{"formula": "Ge8S3Se4Te", "sg": "#6", "case": "neutral vacancy on the Ge sublattice (V(Ge)) (site 4 of 8), supercell size: 32 atoms, reference: pure elements", "xc": "rev-vdW-DF2", "remark": "doubtful: it includes the strain energy of another functional's geometry", "E_form [eV]": 1.23}
{"formula": "TaW2MoGe8", "sg": "#6", "case": "neutral vacancy on the Ge sublattice (V(Ge)) (site 2 of 8), supercell size: 24 atoms, reference: pure elements", "xc": "r²SCAN", "remark": "doubtful: it includes the strain energy of another functional's geometry", "E_form [eV]": 1.58}
{"formula": "Mg2ZnO3", "sg": "Cmmm", "case": "(010) surface, 19.1 Å film", "xc": "r2SCAN-L", "EA [eV]": 2.49}
{"formula": "La3AuZn2", "sg": "#123", "case": "(110) surface plane, 5.3 Å thin film", "xc": "r2SCAN+SOC", "DOS within ~0.2 eV of E_F [states/eV per atom]": 1.306}